Calculated properties

[r2SCAN+rVV10] Pt2Cu5Ni in I4/mmm: density of states within about 0.4 eV of the Fermi level = 0.786 states/eV per atom, energy of mixing from PtNi3 and PtCu3 in the Pm-3m structure = 33.70 meV/atom
[DFT-HSE06] Sc4CuAgGa6 in Fmm2: density of states within about 0.4 eV of the Fermi level = 0.424 states/eV per atom
[HISS] Al3Bi2SbO6 in C2/m, monoclinic: density of states within about 0.4 eV of the Fermi level = 0.110 states/eV per atom, highest zone-centre vibration of the computed cell = 653.9 cm⁻¹, energy of mixing from AlBiO2 and AlSbO2 in the C2/m structure = -0.209 meV/atom
[DFT-PBEsol] Ta5W in Cmmm: density of states within about 0.4 eV of the Fermi level = 1.107 states/eV per atom
[DFT-PBEsol] CoPtCu10 in C2/m, monoclinic, at 6 GPa: density of states within about 0.4 eV of the Fermi level = 0.570 states/eV per atom, spin polarisation near the Fermi level = -41.85 %, largest spin moment on one atom = 1.275 μB
[DFT-PBEsol] Sr2PdPtSb2 in Pc, monoclinic: density of states within about 0.4 eV of the Fermi level = 0.425 states/eV per atom, shear modulus (Hill average) = 26.49 GPa, Young's modulus (Hill average) = 70.61 GPa, Poisson's ratio (Hill average) = 0.333, longitudinal speed of sound in a polycrystal = 3.725 km/s, transverse speed of sound in a polycrystal = 1.866 km/s
[DFT-r2SCAN] NaLi5 in P-62m, hexagonal: density of states within about 0.4 eV of the Fermi level = 0.438 states/eV per atom, energy of mixing from Na and Li in the P63/mmc structure = 29.65 meV/atom
[r2SCAN+SOC] Ag10InSn in C2/m, monoclinic: density of states within about 0.4 eV of the Fermi level = 0.264 states/eV per atom
[DFT-PBEsol] Sn7Ge6Pb2Si in Pm: density of states within about 0.4 eV of the Fermi level = 0.125 states/eV per atom, energy of mixing from Sn7Ge6Si3 and Sn7Ge6Pb3 in the Pm structure = 10.58 meV/atom
[optB88-vdW] ordered PtSi0.75Ge1.25 in P-43m, cubic: density of states within about 0.4 eV of the Fermi level = 0.385 states/eV per atom, highest zone-centre vibration of the computed cell = 282.6 cm⁻¹
[DFT-PBEsol] LaRuSi in P4/nmm, tetragonal: density of states within about 0.4 eV of the Fermi level = 0.690 states/eV per atom, highest zone-centre vibration of the computed cell = 359.1 cm⁻¹
[OFR2] AlB2-type NbB2 in P6/mmm: density of states within about 0.4 eV of the Fermi level = 0.348 states/eV per atom
[DFT-HSE06] TaVNi6 in Cmmm, orthorhombic: density of states within about 0.4 eV of the Fermi level = 0.349 states/eV per atom, shear modulus (Hill average) = 104.0 GPa, Young's modulus (Hill average) = 272.7 GPa, highest zone-centre vibration of the computed cell = 287.2 cm⁻¹, energy of mixing from TaNi3 and VNi3 in the I4/mmm structure = 14.11 meV/atom, Poisson's ratio (Hill average) = 0.311
[DFT (LDA)] ordered Ti2BiSb2.5As0.5 in Amm2, orthorhombic: density of states within about 0.4 eV of the Fermi level = 0.433 states/eV per atom, energy of mixing from Ti2BiSb3 and Ti2BiAs3 in the Fmm2 structure = 12.32 meV/atom
[r2SCAN-L] HfZr4MoN6 in P3m1, trigonal: density of states within about 0.4 eV of the Fermi level = 0.423 states/eV per atom
[LDA+U] LaPrPt10 in Immm: density of states within about 0.4 eV of the Fermi level = 0.674 states/eV per atom, spin polarisation near the Fermi level = 0.65 %, largest spin moment on one atom = 1.983 μB
[WC] ZrAuIn in P-6m2, hexagonal (remark: doubtful: the cell's symmetry or starting geometry may have kept it from a lower structure): density of states within about 0.4 eV of the Fermi level = 0.624 states/eV per atom
[HISS] Mg2RuIn3 in R-3m, rhombohedral: density of states within about 0.4 eV of the Fermi level = 0.312 states/eV per atom, shear modulus (Hill average) = 37.45 GPa, Young's modulus (Hill average) = 97.61 GPa, elastic constant C11 = 109.8 GPa, elastic constant C12 = 59.31 GPa, elastic constant C13 = 59.85 GPa
[SCAN+rVV10] Hf3S2Se2Te2 in C2/m, monoclinic: density of states within about 0.4 eV of the Fermi level = 0.151 states/eV per atom
[DFT-r2SCAN] Li2MgIr3Ni3Ga3 in Imm2, orthorhombic: density of states within about 0.4 eV of the Fermi level = 0.281 states/eV per atom, highest zone-centre vibration of the computed cell = 467.7 cm⁻¹, energy of mixing from MgIrNiGa and LiIrNiGa in the F-43m structure = -6.949 meV/atom
[HISS] Pd9CdIn2 in P-3m1, trigonal: density of states within about 0.4 eV of the Fermi level = 0.468 states/eV per atom
[MS-B86bl] PdAl in R-3m, rhombohedral: density of states within about 0.4 eV of the Fermi level = 0.316 states/eV per atom
[TM] ScMn3Pb2 in P-3m1 (remark: not the ground state): density of states within about 0.4 eV of the Fermi level = 0.760 states/eV per atom, spin polarisation near the Fermi level = -5.06 %, largest spin moment on one atom = 2.560 μB
[DFT-r2SCAN] La2Ni3PdAs4 in C222, orthorhombic: density of states within about 0.4 eV of the Fermi level = 0.470 states/eV per atom, highest zone-centre vibration of the computed cell = 234.9 cm⁻¹
[DFT (LDA)] Ga4Bi3Sb in P-43m, cubic: density of states within about 0.4 eV of the Fermi level = 0.084 states/eV per atom, energy of mixing from GaSb and GaBi in the F-43m structure = 4.706 meV/atom
[DFT (LDA)] ordered TiGe0.25Si1.75 in P4mm, tetragonal: density of states within about 0.4 eV of the Fermi level = 0.813 states/eV per atom
[r2SCAN+rVV10] RhZnAl4 in I41/amd: density of states within about 0.4 eV of the Fermi level = 0.357 states/eV per atom
[DFT-PBEsol] FeRuCuAl3 in I4/mmm, tetragonal: density of states within about 0.4 eV of the Fermi level = 0.702 states/eV per atom, shear modulus (Hill average) = 96.75 GPa, Young's modulus (Hill average) = 245.1 GPa, highest zone-centre vibration of the computed cell = 377.7 cm⁻¹, energy of mixing from Fe2CuAl3 and Ru2CuAl3 in the P4/mmm structure = 17.62 meV/atom, Poisson's ratio (Hill average) = 0.266
[DFT-r2SCAN] ordered InP0.25As0.25Sb0.5 in Cm, monoclinic: density of states within about 0.4 eV of the Fermi level = 0.053 states/eV per atom
[DFT (LDA)] Sc3CoNiPt in I4/mmm, tetragonal: density of states within about 0.4 eV of the Fermi level = 0.673 states/eV per atom, largest spin moment on one atom = 0.000 μB
[DFT-HSE06] LiCaZn4Ga2Al2 in C222: density of states within about 0.4 eV of the Fermi level = 0.296 states/eV per atom, highest zone-centre vibration of the computed cell = 285.5 cm⁻¹
[r2SCAN+SOC] Y2BC3 in Imm2, orthorhombic: density of states within about 0.4 eV of the Fermi level = 0.242 states/eV per atom